First-principles data

Q: What does PET-MAD-S 1.6 (machine-learned potential) give for a neutral Sb vacancy (VSb) in Zr4GaSb (#124) (24-atom cell, from the pure elements)?
A: The E_form is 2.2 eV.